First-principles data

Crystal, System, Theory, Remark, Indium-115 quadrupolar coupling C_Q [MHz]
non-crystalline In–Ga–Zn oxide with [In]:[Ga]:[Zn] = 3:1:1, "In atom (bonded to 6 O at 2.13 to 2.27 Å), defect-free, quenched sample 3", HSE06 on r2SCAN geometries, "such values missed their lab check, which had only other elements; a learned potential made the glass", -106